| Formula | Space group | Functional | Remark | Energy of mixing from GeTe and GeSe in the Fm-3m structure [meV/atom] |
|---|---|---|---|---|
| Ge2TeSe | P4/mmm | DFT-LDA | doubtful | 34.64 |